DFT (LDA) gives yttrium-doped wurtzite Al₀.₇₅Sc₀.₂₅N (16.7% of cation sites) ((0001) film, +2% biaxial strain, one Al₂₈Sc₁₂Y₈N₄₈ SQS) (remark: not checked against measurements) a longitudinal sound speed along c at open circuit of 7.75 km/s.
r2SCAN+rVV10//rev-vdW-DF2 predicts that the dissociation of Al(iPr-AMD)I2* into AlI₂* and iPr-AMD* on the Al/Co-terminated CoAl(110) surface (iPr-amd: N,N'-diisopropylacetamidinate) (remark: the same calculation in rev-vdW-DF2 missed its lab check; only an estimate, as no saddle converged; the slab's lower magnetic state isn't used; further bonds break past the saddle) has an energy of the transition state relative to the gas-phase reactant of -0.15 eV.
r2SCAN+rVV10 predicts that wurtzite GaN with 12.5% Zn and 12.5% Ti on the cation sublattice (fully relaxed, single Ga₃₆Zn₆Ti₆N₄₈ SQS, single domain) (remark: not checked against measurements) has a piezoelectric constant e33 of 0.98 C/m², a piezoelectric constant e31 of -0.44 C/m², a piezoelectric constant e15 of -0.24 C/m² and a piezoelectric constant e31,f of a clamped film of -0.77 C/m².
LC-ωPBE-D3(BJ)/SMD//B3LYP-D4 gives the aqueous cleavage of the In-O bond of In(OH)2(H2O)-OIn(OH)2(H2O) (a cluster model of In2O3) by HF (3 further explicit waters, etchant at 1 mol/L, a path on which the metal first binds the new group) (remark: this method missed its lab check; the metal has fewer neighbors than in many solids, so may react far more easily than its film; the metal may hold too few waters; ωB97M-V's barriers on metals are below measured ones; forms with a further bridge, which can be much lower, were left out) a Gibbs energy barrier at 25 °C (largest rise from the reactants or any minimum reached first) of 53.7 kJ/mol and a log10 of the Eyring rate per bond in s⁻¹ (25 °C, 1 mol/L of etchant) of 3.4.
HSE06 ΔSCF on r2SCAN+rVV10 geometries predicts that an N atom (in C6H16HfN2; bonded to 2 C and Hf; one of 2 alike) of the adsorbed product of the step O-H* + O-Hf(NEtMe)3* → (O)2Hf(NEtMe)2* + HNEtMe (earlier: Hf(NEtMe)4 binds at O-H and loses NEtMe as HNEtMe) on hydroxylated hexagonal La₂O₃(0001) (10.0 OH/nm²) (θ = 0.83 nm⁻²) (remark: its lab check passed, but had no case like this; one of several forms of this termination; the surface is metastable, as it has a lower form; the product may have lower forms; a little less sure, as it converged slowly) has a core-level N 1s binding energy (from the vacuum level of the adsorbate-free surface, calibrated to one measured line) of 401.02 eV.
binary-encounter-Bethe (BEB) theory on Hartree-Fock orbitals with an ωB97M-V threshold gives gaseous PH(SiH3) (name: hydrido(silyl)phosphorus) (remark: not checked against measurements) a total electron-impact ionization cross section at 10 eV of 0.171 Å², a total electron-impact ionization cross section at 12 eV of 0.754 Å², a total electron-impact ionization cross section at 15 eV of 2.07 Å², a total electron-impact ionization cross section at 20 eV of 4.32 Å², a total electron-impact ionization cross section at 30 eV of 7.13 Å² and a total electron-impact ionization cross section at 50 eV of 8.74 Å².
r2SCAN+rVV10 gives a surface Co atom (bonded to 7 Si, and to B of the adsorbate; 0.5 Å below the adsorbate-free surface's top heavy atom) beside reacted BCl3 (split into BCl2 (on Co and Si) and Cl (on Co and Si)) on bare CoSi2(111), ending in a Si-Co-Si trilayer (coverage 0.91 per nm²) (remark: other products may be lower) a shortest bond length Co-Si of 2.21 Å, a longest bond length Co-Si of 2.41 Å and a bond length Co-B (to the adsorbate) of 1.94 Å.
HSE06+D3(BJ)//r2SCAN+rVV10 gives W_4 cluster on β-Si₃N₄(10-10) with 4.5 NH₂ and 4.5 NH groups per nm² (lowest-lying isomer found, unreacted with the support) (remark: the same calculation in r2SCAN+rVV10 missed its lab check; may include a change of the surface itself; rests on an intact structure that is metastable against reacting with the surface) a binding energy per atom against isolated adatoms (positive if bound) of 3.08 eV.
DFT (LDA) gives α-PbO₂-like TiO₂ with Sn occupying 7 of the Ti sites in 8 formula units (one quasi-random structure, cell and atomic positions fully optimized) (remark: the same calculation in r2SCAN+rVV10 missed its lab check; these methods wrongly put other TiO2 phases below rutile; the α-PbO2-type cell's phonons weren't tested) an energy relative to the rutile phase of 11.7 meV per formula unit.
HSE06 on r2SCAN+rVV10 geometries gives a freestanding (110)-oriented tetragonal HfO₂ (P42/nmc) thin film with a thickness of 6 cation layers (top and bottom surfaces each with 2 HF added per 26 Å², Miller indices of the 3.6 × 3.6 × 5.2 Å cell) (remark: not checked against measurements; it may have no barrier to the lower form; the bare film was held to its symmetry; sensitive to the arrangement of H; only metastable) a change in ionisation energy from the bare film (from the bulk band edge, mean of both faces) of -0.81 eV.
r2SCAN+rVV10 gives the reaction SnCl2* + 2 F* → Sn vacancy + SnF2Cl2(g) at a top Sn atom (originally bonded to 6 F) on SnF₄ surface with (001) orientation (A = 1.65 nm² per surface cell) (remark: not checked against measurements; a state may be metastable) a desorption energy of the etch product of 3.57 eV.
PBEsol on r2SCAN geometries predicts that Al in an interstitial position (Alᵢ) in CTa [Fm-3m, No. 225] (remark: not checked against measurements) has a solution energy (against bulk Al) of 8.24 eV.
ωB97M-V/SMD//B3LYP-D4 with no outer waters gives [TiOF₂(OH)₂]²⁻(aq) (distorted SPY-5, singlet) a lowest Wiberg bond order from Ti to F of 0.52, a highest Wiberg bond order from Ti to F of 0.54, a Wiberg bond order from Ti to oxo of 1.65, a lowest Wiberg bond order from Ti to hydroxide of 0.60 and a highest Wiberg bond order from Ti to hydroxide of 0.62.
r2SCAN ΔSCF predicts that Sb on Al's site in alpha-Al2O3 [R-3c] (charge -2, atom: O with 3 Al at 1.81 to 1.91 Å, 1 Sb at 2.10 Å and 1 O at 2.30 Å, 2.1 Å from the defect) (remark: such values missed their lab check) has a core-level O 1s binding-energy shift (relative to the perfect crystal) of -1.45 eV, an initial-state part of the O 1s shift (relative to the perfect crystal) of -0.96 eV and a final-state (screening) part of the O 1s shift (relative to the perfect crystal) of -0.49 eV.
DFT-PBEsol predicts that Al-site Mn (Mn_Al) in L12 Al₃Sc (remark: not checked against measurements) has a relaxation volume of -2.3 Å³, a local moment on the solute of 2.6 μB, a change in the total moment from the defect of 2.4 μB, a slope of the formation energy with tensile biaxial strain in the (001) plane (minimum over orientations) of 18 meV/%, a slope of the formation energy with tensile biaxial strain in the (001) plane (maximum over orientations) of 24 meV/% and a slope of the formation energy with tensile strain under uniaxial stress along [100] (minimum over orientations) of 5 meV/%.
HSE06 on r2SCAN geometries predicts that a Zn atom (neighbours O at 1.92, 1.94 and 2.01 Å; H at 1.67 Å; nearest metal Zn at 2.98 Å; 1.67 Å from the defect) at interstitial H (charge -1; as H on metal; nearest metals Zn at 1.7 Å, Ga at 1.9 Å, Zn at 2.6 Å, Ga at 2.9 Å and In at 3.0 Å) in amorphous indium gallium zinc oxide with an atomic ratio of In:Ga:Zn = 1:2:1 (remark: such values missed their lab check; a learned potential made the glass; usually not the lowest form at this charge; includes a lasting rearrangement of the glass; the sign means little, as η is near 1) has a quadrupole coupling C_Q of ⁶⁷Zn of 19.1 MHz and a field-gradient asymmetry η of 0.92.
RPBE//rev-vdW-DF2 gives the surface reaction CHNH₂(a) → NH₂(a) + CH(a) over Ni-terminated Ni₂Si(100) (δ phase, axes b < a < c) an activation barrier from the adsorbed reactant of 1.38 eV.
DFT-PBEsol gives a (21-33) twin in hexagonal close-packed zirconium (remark: not checked against measurements; may depend on the cell's size) a work of separation of 3.16 J/m².
RPBE//r2SCAN+rVV10 predicts that an inhibitor layer of butanal (bound by butanal → C4H7O* + ½ H2) on bare Mo(110) slab (slab cell with a surface area of 1.54 nm²) (remark: r2SCAN+rVV10 missed its lab check on layers' densities and losses) has a reaction energy per added molecule (from 0 to 0.7 per nm²) of -0.83 eV, a reaction energy per added molecule (from 0.7 to 1.3 per nm²) of -0.77 eV, a reaction energy per added molecule (from 1.3 to 2 per nm²) of -0.81 eV, a reaction energy per added molecule (from 2 to 2.6 per nm²) of -0.69 eV, a reaction energy per added molecule (from 2.6 to 3.9 per nm²) of 0.47 eV and a reaction energy per added molecule (from 3.9 to 4.6 per nm²) of 0.20 eV.
PBE0-D3(BJ) on r2SCAN+rVV10 geometries predicts that the reaction Hf-N + NH3 → Hf-NH2 + H-N of one molecule with one Hf-N bond in vitreous Hf₂Si₂O₅N₂ (one site selected for low TS energy, d(Hf–N) = 2.06 Å, attacked Hf with 3 O and 2 N neighbors, leaving N with 4 Hf, ∠Hf–N–Hf = 94°, 103°, 136° from the attacked bond) (remark: a learned potential made the glass; the attacked bond doesn't fully break) has a computed gap of the cell at Γ (at the transition state) of 5.06 eV and a computed gap of the cell at Γ (in the product) of 5.09 eV.
DFT-r2SCAN gives Ga-site Re (Re_Ga) in zinc-blende AsGa (overall spin moment 1 μB when the defect charge is +1, 0 μB when it is 0) (remark: such values missed their lab check) a relaxation energy (charge +1, from the geometry of charge 0) of 0.06 eV, a Huang Rhys factor (charge +1, from the geometry of charge 0) of 2.7, an effective phonon energy (charge +1, along the +1/0 configuration coordinate) of 20 meV, a relaxation energy (charge 0, from the geometry of charge +1) of 0.06 eV, a Huang Rhys factor (charge 0, from the geometry of charge +1) of 2.7 and an effective phonon energy (charge 0, along the +1/0 configuration coordinate) of 21 meV.
DFT-HSE06 predicts that Sc-site Be (Be_Sc) in ordered Sc₀.₁₂₅Al₀.₈₇₅N [Cm, No. 8] (atomically ordered alloy) (remark: the host's gap may be too narrow; not checked against measurements) has a transition level above valence band (0/-1) of 1.26 eV and a transition level below conduction band (0/-1) of 4.12 eV.
PBE0-D3(BJ)//ωB97X-D3(BJ) predicts that the gas-phase dissociation HfH(vinyl)3 → HfH(vinyl)2 + C2H3 (remark: not checked against measurements) has a bond dissociation energy at 0 K of 3.68 eV.
r2SCAN+rVV10 predicts that one Pd atom on free-standing pristine monolayer 1H-MoS2, at 2% biaxial tension (remark: not checked against measurements) has a barrier to pass through the sheet from where it lands of 4.21 eV.
DFT-PBEsol gives anatase TiO2 with 2 Bi for Ti and 1 O vacancy in 16 formula units (lowest arrangement found, stress-free, space group P-1, the ideal anatase cell's axes a ≤ b, single domain at 0 K and fixed strain) (remark: the same calculation in r2SCAN+rVV10 missed its lab check; the anatase cell is partly reconstructed) a permittivity between fields of ±1 MV/cm (along b) of 48.2, a polarization induced by 1 MV/cm (along b) of 4.18 μC/cm² and an energy density stored at 1 MV/cm (along b) of 2.10 J/cm³.
r2SCAN+rVV10 predicts that polar orthorhombic (Pca21) ZrO₂ with Ce on 6.25% of the cation sites (ε_biax = -2%, (111) film, one Zr₃₀Ce₂O₆₄ SQS, monodomain, axes: 1 long, 3 along P (P = 0 in fluorite)) has a clamped-ion piezoelectric constant e33 of 0.67 C/m², an internal-strain part of the piezoelectric constant e33 of -2.97 C/m² and a clamped-ion elastic constant C33 of 438 GPa.
r2SCAN-D4//ωB97X-D3(BJ) gives the gas-phase dissociation ZnEt(OiPr) → Zn(OiPr) + C2H5 (remark: not checked against measurements) a bond dissociation energy at 0 K of 2.71 eV.
PBE0-D3(BJ)//ωB97X-D3(BJ) predicts that gaseous MoH3Cp has an energy of the singlet relative to the triplet of 14.0 kJ/mol.
r2SCAN+rVV10//rev-vdW-DF2 predicts that the reaction Al(N(CH3)2)2(CH3)* → Al(N(CH3)2)2* + CH3* on Al-terminated Al3Ti(110) (remark: the same calculation in rev-vdW-DF2 missed its lab check) has an activation barrier from the adsorbed reactant of 0.73 eV and an energy of the transition state relative to the gas-phase reactant of -2.07 eV.
RPBE on r2SCAN+rVV10 geometries gives Mg adatom on free-standing single-layer hexagonal BN with a four-atom vacancy (one N plus its three nearest neighbours) and 6 O-substituted rim atoms (remark: the same calculation in r2SCAN+rVV10 missed its lab check) a binding energy (at its deepest site, against the free atom, positive if bound) of -0.05 eV and an energy relative to an adatom on the pristine sheet (at its deepest site) of 0.00 eV.
PBE0-D3(BJ)//ωB97X-D3(BJ) gives the gas-phase dissociative ionization e⁻ + HOCO → CO2⁺ + H + 2 e⁻ (parent molecule: hydroxyformyl radical) (remark: not checked against measurements) a thermochemical threshold energy at 0 K of 13.62 eV.
DFT-r2SCAN gives an O atom (bonded to 2 In and 1 Zn; to 2 In, 1 Ga and 1 Zn without the defect; 3.10 Å from the defect) at interstitial H (charge -1; as a hydroxyl; nearest metals Ga at 2.4 Å, Ga at 2.4 Å, Ga at 2.5 Å, In at 2.7 Å and In at 2.9 Å) in amorphous indium gallium zinc oxide with an atomic ratio of In:Ga:Zn = 1:4:1 (remark: such values missed their lab check; a learned potential made the glass; metals trap two of the electrons, and in HSE06 such forms are almost never as stable as charge +1; includes a lasting rearrangement of the glass) a quadrupole coupling C_Q of ¹⁷O of 4.88 MHz and a field-gradient asymmetry η of 0.30.